Q: What does PBEsol give for KHfO3 (C2/m) (remark: doubtful)?
A: The m_e* is 2.32 m_0.

Task: estimate the PBEsol result for La4YSe5 (I4/mmm).
Answer: V/N 26.5 A^3/atom

Task: estimate the DD-PBE0 result for a neutral Te-on-Se antisite (site 1 of 4) in GaAlTeSe (P3m1) (48-atom cell).
Answer: computed maximum bandgap in the neighbourhood of the Fermi energy 1.429 eV and computed highest occupied to lowest unoccupied eigenvalue gap 1.429 eV

Q: What does PBEsol give for trigonal BeHg2Te3 (beryllium mercury telluride) (#156)?
A: The computed highest occupied to lowest unoccupied eigenvalue gap is 0.000 eV.

Task: estimate the r2SCAN result for a neutral Cl vacancy defect (Vac_Cl) (site 1 of 3) in orthorhombic CsAlCl4 (cesium aluminum chloride) (#62) (24-site supercell, all Δμ = 0 relative to the elemental phases).
Answer: formation enthalpy 4.14 eV

Q: What does LAK give for a neutral Mg-on-Cd antisite (site 3 of 5) in MgCd5S2Te4 (P1) (24-atom cell)?
A: The computed maximum bandgap in the neighbourhood of the Fermi energy is 1.072 eV and the computed highest occupied to lowest unoccupied eigenvalue gap is 1.072 eV.

Task: estimate the PBEsol result for Zr2CoGa (P21/m).
Answer: a 5.469 angstrom, cell parameter along the b axis 3.742 angstrom and c 7.299 angstrom

Q: What does r2SCAN+D3(BJ) give for a neutral Te vacancy defect (Vac_Te) (site 3 of 3) in rhombohedral Cd7S3SeTe3 (#160) (42-site supercell, all Δμ = 0 relative to the elemental phases) (remark: doubtful: it includes the strain energy of another functional's geometry)?
A: The formation enthalpy is 2.55 eV.

Q: What does r2SCAN+SOC give for tetragonal Ti-Rh-Al compound TiRh2Al3 (#123)?
A: The computed energy band gap is 0.00 eV.

Q: What does HSE06 give for Ag2Cu3Al (P2/m) (remark: doubtful: it includes the strain energy of another functional's geometry)?
A: The heat of formation is -0.04 eV per atom.

Q: What does HSE03 give for a Si substitutional on Al (Si_Al) (2-fold site) in tetragonal Ru-Al compound RuAl5 (#140) (with 10% silicon)?
A: The DOS near E_F (about ±0.4 eV) is 0.326 states/eV per atom.

Q: What does HSE06 give for the (11-20) surface of Sr2CuO2Br (R-3m) (6.0 Å film)?
A: The computed energy band gap is 2.75 eV.

Q: What does LDA give for a freestanding sheet of monoclinic SnPt3S2Se6 (#6) (1-layer)?
A: The computed minimum direct band gap is 0.985 eV.

Q: What does PET-OMat-S (machine-learned potential) give for monoclinic ordered Na0.5Li0.5AuBr2 (#10)?
A: The enthalpy of mixing ΔH_mix from the R-3m end members LiAuBr2 and NaAuBr2 is 6.306 meV per atom.

Task: estimate the LDA result for the (100) face of tetragonal YCuOSe (#129) (9.6 Å slab).
Answer: electron affinity 3.20 eV

Q: What does HSE06+D3 give for a sheet of ZrPtSSe3 (Cm) (1 layer)?
A: The mean distance to the closest neighbouring atom is 2.488 angstrom, the out-of-plane distance between the outermost atoms is 3.236 angstrom, the a is 3.679 angstrom and the cell parameter along the b axis is 6.098 angstrom.